Compound & Symmetry & Case & Theory & Density of states within about 0.2 eV of the Fermi level [states/eV per atom] \\
\hline
SrPd2Sb2 & I4/mmm & at 8 GPa & LDA & 0.342 \\